{"compound": "TaTi4C5", "space_group": "I4/m", "method": "r²SCAN", "a-axis length [Å]": 6.889, "c-axis lattice parameter [Å]": 4.360, "ρ [g/cc]": 6.942, "mean NN distance [Å]": 2.164, "shortest interatomic distance d_min [Å]": 2.160}
{"compound": "RbK2Cl3", "space_group": "Immm", "system": "(010) surface, 12.7 Å film", "method": "PBE0@PBE", "electron affinity χ [eV]": 0.67}
{"compound": "Hg3SeTe2", "space_group": "I-4m2", "system": "(100) surface plane, 4.5 Å film", "method": "PET-OMAD-S (machine-learned potential)", "specific surface energy [J/m^2]": 0.14}
{"compound": "SrHfO3", "space_group": "Cmcm", "system": "In substituting for Sr (4-fold site), 1 in 8", "method": "r²SCAN", "substitution energy E_sub [eV]": 5.46}